{"compound": "RhNiAs", "space_group": "P4/nmm", "system": "(100) surface, 12.4 Å film", "method": "PBEsol", "mean distance to the nearest neighbour [Å]": 2.345, "distance between the film's outermost nuclei [Å]": 10.75, "shortest distance between two atoms [Å]": 2.312}
{"compound": "NbTaO5", "space_group": "Immm", "system": "neutral point defect Vac_O (site 1 of 5), supercell of 42 atoms", "method": "r2SCAN", "remark": "doubtful: the moment doesn't fit the electron count, so bands are partly filled on this k-mesh", "net spin moment of the cell [μB]": 1.359, "largest spin moment on one atom [μB]": 0.119}
{"compound": "L12 NiFe3", "method": "PBEsol", "formation energy [eV per atom]": 0.06}
{"compound": "AlInP2", "space_group": "P3m1", "system": "(11-20) face, 6.0 Å thin film", "method": "r2SCAN", "electron affinity [eV]": 4.34}
{"compound": "AlSc2Mg", "system": "(110) surface slab, thickness ≈ 7 Å, Zn substituted for the outermost Mg", "method": "PBEsol", "work function [eV]": 3.88}
{"compound": "MoGeSi", "space_group": "I4mm", "system": "(110) face, 11.6 Å thin film", "method": "r2SCAN", "surface energy [J/m²]": 2.07}
{"compound": "1T-TiSe2", "system": "2D form, thickness of 5 layers", "method": "LDA", "cleavage energy [J/m²]": 0.33}
{"compound": "alpha-SnO", "space_group": "P4/nmm", "system": "neutral point defect Vac_Sn, -0.75% biaxial (001) strain, 32-atom supercell, O-rich conditions", "method": "vdW-DF", "remark": "doubtful: it includes the strain energy of another functional's geometry", "formation energy [eV]": -0.42}
{"compound": "NiPdSi2", "space_group": "Pmn21", "system": "neutral point defect Vac_Si (site 1 of 2), supercell of 32 atoms", "method": "PBEsol", "mean outward shift of the defect site's first shell of neighbours [Å]": -0.013, "largest shift of a host atom [Å]": 0.168}
{"compound": "AlSb", "system": "(110) surface slab, ~9 Å thick", "method": "RPBE", "electron affinity [eV]": 3.86}
{"compound": "AlGa3P2As2", "space_group": "Cm", "system": "(010) face, 3.9 Å thin film", "method": "revPBE", "electron affinity [eV]": 3.58}
{"compound": "WC-type VN", "space_group": "P-6m2", "method": "PBE", "remark": "doubtful: it includes the strain energy of another functional's geometry", "formation energy [eV per atom]": -1.16, "expt.": "VN (face centred cubic, Fm-3m): formation enthalpy -218 kJ/mol"}
{"compound": "Cs2PtH3F3", "space_group": "Fmm2", "system": "(110) surface, 12.4 Å film", "method": "r2SCAN", "electron affinity [eV]": 2.78}
{"compound": "YCuAs2", "space_group": "P4/nmm", "system": "Sn substituting for As (4-fold site), 1 in 16", "method": "r2SCAN", "density of states within about 0.4 eV of the Fermi level [states/eV per atom]": 0.289}
{"compound": "In5GaP6", "space_group": "Pm", "system": "Ge substituting for In (site 1 of 5), 1 in 10", "method": "PBE+D3(BJ)", "remark": "doubtful: it includes the strain energy of another functional's geometry", "substitution energy [eV]": 0.97}
{"compound": "Nb4Ta4SiCN4", "space_group": "C222", "method": "PBEsol", "mean distance from Si to its 6 nearest neighbours [Å]": 2.397}
{"compound": "InAl2N3", "space_group": "P-3m1", "system": "(10-10) face, 10.5 Å thin film", "method": "PET-OMat-S (machine-learned potential)", "surface energy [J/m²]": 2.61}
{"compound": "FeCo3PtNi3", "space_group": "P-4m2", "method": "PBEsol", "density of states within about 0.4 eV of the Fermi level [states/eV per atom]": 1.083, "spin polarisation near the Fermi level [%]": -55.41, "largest spin moment on one atom [μB]": 2.665}
{"compound": "ZnMgBrCl3", "system": "2D form", "method": "HSE03", "ionization energy [eV]": 8.17}
{"compound": "GeSi3O8", "space_group": "C2", "system": "point defect Al_Si (site 1 of 2), site fraction 1/6", "method": "PBEsol", "net spin moment of the cell [μB]": 1, "largest spin moment on one atom [μB]": 0.139}
{"compound": "CaF2", "space_group": "I4/mmm", "system": "point defect O_F, 6.25% O doping, -2% biaxial strain in the (001) plane", "method": "PBEsol", "net spin moment of the cell [μB]": 1, "largest spin moment on one atom [μB]": 0.666}
{"compound": "Ca4F6BrCl", "space_group": "Pm", "method": "r2SCAN", "remark": "doubtful: it includes the strain energy of another functional's geometry", "energy of mixing from Ca2F3Cl and Ca2F3Br in the R3m structure [meV/atom]": 2.209}
{"compound": "CrMo3N4", "space_group": "P-3m1", "method": "PBEsol", "lattice constant a [Å]": 2.810, "lattice constant c [Å]": 10.96, "density [g/cm³]": 8.769, "mean distance to the nearest neighbour [Å]": 2.108, "shortest distance between two atoms [Å]": 2.057}
{"compound": "BeLiAs", "space_group": "P4/nmm", "system": "(100) face, 11.3 Å thin film", "method": "PBEsol", "electron affinity [eV]": 3.05}